Simulation summary

crystal & case & functional & remark & result \\
\hline
gas-phase OsO$_{4}$ + BCl$_{3}$ → OsO$_{3}$(BCl$_{2}$O)Cl addition intermediate & singlet state, old and new bonds both present & PW6B95-D3(BJ)//ωB97X-D3(BJ) & not checked against measurements & relative enthalpy at 298 K (vs. separated reactants) 29.3 kJ mol⁻¹ \\
single He atom interacting with a perfect free-standing monolayer of 1H-MoSe$_{2}$ & at the maximum of the minimum-energy path through the sheet & r²SCAN+rVV10 & - & max. harmonic vib. freq. of the guest (frozen host) 811 cm^-1; harmonic frequency of the adsorbate's 2nd highest mode (frozen substrate) 572 cm^-1; imaginary frequency along the reaction coordinate with the sheet fixed 210 cm^-1 \\
alpha-gallium mononitride & lithium-lithium pair ($\mathrm{Li_{Ga}}$–$\mathrm{Li_{i}}$), charge 0, spin 1/2, about Cs symmetry, nucleus: Ga with 4 N at 1.91 to 1.97 Å and 1 Li at 2.62 Å, 1.97 Å from the atom with the most spin, mean of 2 alike & hybrid DFT (HSE06) & the isotropic part lacks core polarization & A$_{iso}$(⁶⁹Ga) -93.3 MHz; anisotropic part (A∥ − a$_{iso}$)/2 of the ⁶⁹Ga hyperfine interaction 1.84 MHz \\
bare monoclinic HfO2(001) & F atom (bonded to C, and to Hf of the surface; one of 2 alike) of intact adsorbed CHF3, coverage 0.95 per nm² & HSE06 ΔSCF on r²SCAN+rVV10 geometries & not checked against measurements; the surface is metastable, as it has a lower form; a bond of the surface opens & F 1s BE shift (reference: F attached to C in CHF$_{3}$ vapor) 0.35 eV \\
a-GaZnO (Ga:Zn = 1:2) & Ga atom (bonded to 5 O; 3.25 Å from the defect) at an O vacancy holding one H (charge +1; as H on metal; the missing O was bonded to 1 Ga and 2 Zn; nearest metals Ga at 1.7 Å, Zn at 1.9 Å, Zn at 3.3 Å, Zn at 3.3 Å and Ga at 3.3 Å) & DFT (r2SCAN) & not checked against measurements; a learned potential made the glass; without the cell's charged background, about 0.2 eV higher per unit of positive charge; with the core hole its sign may differ & initial-state Ga 1s core-level binding energy shift relative to the Ga average in the defect-free film 0.15 eV; initial-state Ga 1s core-level binding energy shift relative to the same atom in the defect-free structure 0.09 eV \\
α-cristobalite SiO$_{2}$(101) with a single-silanol density of 4.9 nm⁻² & reaction O-SiH3* + iPrOH → O-SiH2(OiPr)* + H2 (co-reactant's ligand exchange; following O-H* + SiH3(NiPr2) → O-SiH3* + HNiPr2; the grafted Si is bonded to one O of the surface), slab area 1.63 nm² per cell & transition-state theory on HSE06-D3(BJ)//r²SCAN+rVV10 with a ωB97M-V cluster correction & r2SCAN+rVV10 missed its lab check on barriers; a higher saddle may lie on the way & base-10 log of the elementary-step rate constant, in s⁻¹, from the adsorbed initial state at 300 °C -1.4; base-10 log of the elementary-step rate constant, in s⁻¹, from the adsorbed initial state at 400 °C 0.5 \\
In2O3 (Ia-3) with Se on 6.25% of the In sites (1.9×10²¹ cm⁻³) & periodic array of neutral dopants, site beside 6 O, at the undoped r2SCAN lattice, site symmetry 1, no spin-orbit coupling & HSE06 on r²SCAN geometries & not checked against measurements; another form is close in energy, and other methods may prefer it & shift of the lowest VBM sublevel (doped − undoped) -0.246 eV; weight of the lowest split VBM level in the spectral function 12 %; valence band edge shift due to doping (second split component from the bottom) 0.010 eV; spectral weight of the second-lowest sublevel of the split valence band edge 46 % \\
reaction Si$_{2}$Cl$_{6}$* → SiCl$_{2}$SiCl$_{3}$* + Cl* on Ni/Si-terminated NiSi(111) with 1.9 dmap (1-dimethylamino-2-propoxide) per nm² preadsorbed & 1.54 nm² cell, dmap: 1-dimethylamino-2-propoxide & harmonic transition-state theory on rev-vdW-DF2 & this method missed its lab check on clean surfaces' barriers; the layer has a lower arrangement that the search missed; the saddle is mainly another motion than the bond's breaking; may be too fast, as any rise to the separated fragments isn't counted & log10 k$_{fwd}$ (s⁻¹) at 200 °C 7.0; log10 k$_{fwd}$ (s⁻¹) at 300 °C 7.8; log10 k$_{fwd}$ (s⁻¹) at 400 °C 8.5; log₁₀ of the reaction probability per gas-surface collision at 300 °C, without blocking by the layer -4.7 \\
elemental silicon-I & bismuth-carbon pair ($\mathrm{Bi_{Si}}$–$\mathrm{C_{Si}}$), ground-state configuration in each charge state & DFT (r2SCAN) & - & relaxation volume ΔV$_{rel}$ of the +1 charge state, Fermi energy at the valence band edge -6.9 Å³; V$_{rel}$ (q = +1, E$_{F}$ = CBM) -9.7 Å³; dΔE_f/dε for (001) in-plane biaxial strain (positive in tension), q = +1, ε$_{F}$ = 0 at the VBM 53 meV/%; rate of change of the formation energy with uniaxial-stress tensile strain along [110], q = +1, Fermi energy at the valence band edge, lowest value over orientations 15 meV/%; upper limit over orientations of the formation energy vs. tensile strain slope, uniaxial stress along [110], charge +1, Fermi energy at the valence band edge 35 meV/% \\
hydrogen diffusion from below toward the Mo(111) surface & subsurface (up to 2.15 Å deep) → surface, most stable site of each, for the weakest-bound H at 9.7 atoms/nm² (5/cell), others still adsorbed & rev-vdW-DF2 & not checked against measurements & energy barrier for the entire pathway, neglecting zero-point vibrational energy 0.26 eV; barrier zero-point correction ΔZPE -0.05 eV; attempt frequency at 300 °C 1.1e+13 s⁻¹ \\
diffusion of iron in bulk copper & - & DFT (PBEsol) & the same calculation in r2SCAN missed its lab check & activation energy of diffusion, E$_{a}$, with any defect formation energy included 2.17 eV \\
SrZrO$_{3}$-based perovskite alloy with 1 Na on the Sr sublattice and 1 F on the O sublattice per 8 formula units & Pm-symmetry configuration, lowest in energy of those found, stress σ = 0, pseudocubic directions with c ≥ b ≥ a & PBEsol on r²SCAN+rVV10 geometries & not checked against measurements & ⟨Z*$_{aa}$⟩ of Zr 6.03 e; avg. Zr Born effective charge (BEC, bb component) 5.94 e; mean Born effective charge Z*$_{cc}$ of Zr 5.66 e; ⟨Z*$_{aa}$⟩ of O -2.85 e; avg. O Born effective charge (BEC, bb component) -2.83 e; mean Born effective charge Z*$_{cc}$ of O -2.66 e \\
AlN(10-10), with one NH2 on each top Al and one H on each top N & band of the bend of NH bonded to three Al (the 2nd highest in wavenumber of 4 such; one mode per cell) at the reacting site before the step N-H* + N-Hf(NH2)3* → (N)2Hf(NH2)2* + NH3 (earlier: HfCl4 binds at N-H and loses Cl as HCl, then NH3 replaces the grafted group's Cl with NH2, releasing HCl (three times)), 0.9 nm² cell & r²SCAN+rVV10 & - & band position (harmonic approximation) 990 cm^-1; harmonic wavenumber after deuteration (H → D) 790 cm^-1 \\
model 2 of an amorphous SiO$_{2}$ film on amorphous InGaZnO$_{4}$ & O atom (bonded to 1 H at 1.01 Å, 1 Ga at 1.89 Å and 1 In at 2.19 Å; bonded to the added H; 4.7 Å into the amorphous InGaZnO4 from the interface) at Al on Ga's site with added H (charge +1; 6.3 Å into the amorphous InGaZnO4 from the interface) in a stack & r²SCAN ΔSCF on HSE06 geometries & atoms' shifts narrowly missed their lab check; one small model of the interface; includes a wider rearrangement of the stack & O 1s chemical shift from the average binding energy in the bulk-like region of the amorphous InGaZnO$_{4}$ in the absence of the defect 1.38 eV \\
strontium and niobium co-doped o-HfO$_{2}$ (Pbcn), dopant contents 3.12% Sr and 6.25% Nb of cation sites & stress-free, Hf$_{29}$Nb$_{2}$SrO$_{64}$ SQS supercell, one configuration & DFT (PBEsol) & not checked against measurements & shortest lattice parameter of the pseudocubic cell 4.919 Å; middle pseudocubic lattice parameter 5.198 Å; longest pseudocubic axis 5.712 Å \\
cubic ZnS (F-43m) doped with Cl on 3.12% of the S sites (8.0×10²⁰ cm⁻³) & neutral dopants in a periodic supercell, undoped r2SCAN lattice parameters, without SOC & LAK on r²SCAN geometries & the same calculation in HSE06 missed its lab check & calculated dopant-induced band-gap change ΔE$_{g}$ between host-derived band edges -0.035 eV \\